WSTe, neutral W vacancy (12-fold site) in a sheet, 36 atoms per supercell; HSE06; EA 4.5 eV
AuPt2Ca6 in P-31m, #162; r²SCAN; atomic volume 32 Å^3/atom
Fe2GdB2 in I4/mmm, #139, (100) surface plane, 7.2 Å thick layer; HSE06 (remark: doubtful: it includes the strain energy of another functional's geometry); surface energy 1.7 J/m^2
CaNi2P2O8 in R-3, neutral O vacancy (3-fold site), 52-atom cell; HSE06; computed max. energy gap near E_F 4.040 eV; computed energy of the lowest unoccupied state relative to the highest occupied state 4.040 eV; total spin magnetic moment of the cell 0.000 μB; largest local magnetic moment (spin contribution) 1.757 μB
Al3CoRu2 in P4/nmm, #129, neutral antisite Ru on the Al sublattice (8-fold site), 24 atoms per supercell; LDA; density of states within about 0.4 eV of the Fermi energy 0.674 states/eV per atom; spin polarisation near the Fermi level -0.23 %; largest local magnetic moment (spin contribution) 0.547 μB
Ba2CuGe2O7 in P-421m, (100) surface, 4.2 Å film; PBEsol+U; E_vac − E_VBM 4.7 eV
CaTi2Ir2 in I4/mmm, (100) surface, 8.4 Å film; MACE-MPA-0 (machine-learned potential); surface energy 1.4 J/m^2
iron(II) tantalate in C2/m, #12, (010) surface plane, 3.8 Å thick layer; r²SCAN; largest local magnetic moment (spin contribution) 3.410 μB
ZrAgYS4 in Imma, #74, substitutional Bi impurity at the S site (next to 1 Ag, 2 Y and 1 Zr), 1 out of 16; r2SCAN+D3(BJ)-ATM; substitution energy E_sub 4.2 eV
magnesium germanium phosphide in P-4m2, #115, neutral P vacancy, 32 atoms per supercell; HSE06; computed max. energy gap near E_F 0.370 eV; computed energy of the lowest unoccupied state relative to the highest occupied state 0.000 eV [lab value: undoped MgGeP2 (sphalerite, F-43m): band gap 2.0 eV]
Mo2CrWMn2Al2 in P-4m2; mBEEF (remark: doubtful); density of states within about 0.4 eV of the Fermi energy 0.762 states/eV per atom; spin polarisation near the Fermi level -3.39 %; largest local magnetic moment (spin contribution) 3.326 μB
Ru3Pt2Ag in Cm, (010) surface, 6.8 Å film; r²SCAN; mean distance to the closest neighbouring atom 2.570 Å; vertical distance between the film's topmost and bottommost nuclei 5.868 Å; shortest interatomic distance d_min 2.464 Å
AlZnCu2Te4 in I-42m, #121, substitutional Cl impurity at the Te site, 1 out of 16; GGA-PBEsol; density of states within about 0.4 eV of the Fermi energy 0.376 states/eV per atom
LaPdNiGe2 in P4/nmm, (100) surface, 6.3 Å film; optB88-vdW; vacuum work function 3.7 eV
AlGaInTe4 in I-4, #82; HISS+SOC; computed bandgap energy 0.0 eV
SnZn4Au3Ba2 in C222, #21, substitutional Ag impurity at the Zn site (site 2 of 3), 1 out of 12; PET-MAD-S 1.6 (machine-learned potential); substitution energy E_sub 0.4 eV
Al3Ag4 in C2/m, #12; HSE12s; density of states within about 0.2 eV of the Fermi energy 0.260 states/eV per atom
ordered BaGeAs0.5P1.5 in C2, #5; r²SCAN; K_0 49 GPa
Zn3PtSc3Si2 in P31m, #157, neutral Sc vacancy, 27 atoms per supercell; r2SCAN+SOC; density of states within about 0.4 eV of the Fermi energy 0.405 states/eV per atom
Zn2AgBO4 in I-42m, #121; GGA-PBEsol; θ_D from elastic constants 413.5 K
CdCN2 in R-3m, (10-10) surface, 6.1 Å film; r²SCAN; EA 4.6 eV
Pt2Mo5Nb in P-4m2, #115, neutral Nb vacancy, 32-atom supercell, referenced to the pure elements; r²SCAN; energy of formation 2.9 eV
A15 PtMo3 in Pm-3n, #223, substitutional Fe impurity at the Pt site, 1 out of 8; r²SCAN; lattice constant a 4.976 Å; average nearest-neighbor distance at the 12-coordinate dopant site 2.741 Å; lattice volume change on a per-atom basis -0.521 %
Al3AuY3Ge2 in P-62m, #189, (10-10) surface plane, 18.1 Å thick layer; HSE06; density of states within about 0.2 eV of the Fermi energy 0.358 states/eV per atom
MnW2B2 in P4/mbm, #127, neutral O interstitial, 30-atom supercell, referenced to the pure elements; HSE06 (remark: not the ground state; doubtful: it includes the strain energy of another functional's geometry); energy of formation 2.6 eV
Hf4CN3 in C2/m, #12, neutral Hf vacancy (site 4 of 4), 48 atoms per supercell; r²SCAN; mean radial displacement of the defect's first coordination shell (positive outward) 0.116 Å; maximum atomic displacement in the host lattice 0.132 Å
TaHf4N4 in I4/m, #87, (101) surface plane, 11.4 Å thick layer; r²SCAN; density of states within about 0.2 eV of the Fermi energy 0.473 states/eV per atom
ordered Ag2HgSi0.5Ge0.5STe3 in Cm, #8; mBEEF (remark: doubtful: it includes the strain energy of another functional's geometry); mixing enthalpy with respect to Cm Ag2HgGeSTe3 and Cm Ag2HgSiSTe3 0.538 meV/atom
MgCdAgInS4 in Cm; GGA-PBEsol (remark: doubtful); harmonic average of the effective mass of holes over crystal directions 0.321 m_e
Zr2MgN in R3m, #160; r2SCAN+rVV10; E_f -1.0 eV atom⁻¹
TaW2SnS8 in Cm, sheet, 1 layer; r2SCAN+SOC; density of states within about 0.2 eV of the Fermi energy 0.316 states/eV per atom
InTi5 in P-62m, #189, neutral In vacancy, 36 atoms per supercell; HSE06; density of states within about 0.4 eV of the Fermi energy 0.636 states/eV per atom